Simulation summary

Crystal	Space group	Method	ΔE$_f$ [eV atom⁻¹]	measured
AuMgTi$_2$	No. 47	r2SCAN meta-GGA	-0.34	-
GaO$_6$SnTa	No. 2	r²SCAN+rVV10	-2.46	-
BaSnSb2S6	P63/mmc	r2SCAN meta-GGA	-0.76	-
CoRu3	P-3m1	r2SCAN meta-GGA	0.07	-
MnSb2Se5	P21/m	r²SCAN+rVV10	-0.39	-
As$_2$AuHgNaSr	No. 11	r²SCAN+rVV10	-0.68	-
Fe$_2$GeLa$_2$Si$_3$	No. 38	r2SCAN meta-GGA	-0.56	-
NiSb$_2$Te$_5$	No. 1	r²SCAN+rVV10	-0.15	-
Mn$_4$O$_5$Zn	No. 87	r²SCAN+U	-1.89	-
SiO2	Pnma	r2SCAN meta-GGA	-2.84	SiO2 (α): formation enthalpy -910.7 kJ/mol (single crystal, 298.15 K, calorimetry)
LiN$_3$Ni$_2$Sr$_3$	No. 66	r2SCAN meta-GGA	-0.63	-
Ga$_3$O$_6$Sc	No. 33	r2SCAN meta-GGA	-2.51	-